Computed values

Calculations on a surface Si atom (bonded to 4 O, and to C of the adsorbate; 1.5 Å below the adsorbate-free surface's top heavy atom) beside intact adsorbed 1,3-dimethylimidazol-2-ylidene on dried amorphous SiO2, with strained, exposed Si and 1.4 free OH per nm² (coverage 0.69 per nm²) with r2SCAN on r2SCAN+rVV10 geometries (remark: one small patch, and a learned potential made the glass; the surface is metastable, as it has a lower form) yield a Si Bader charge (ground state) of 3.18 e and a Bader charge on Si in the core-hole state, including the charge of the hole of 3.16 e.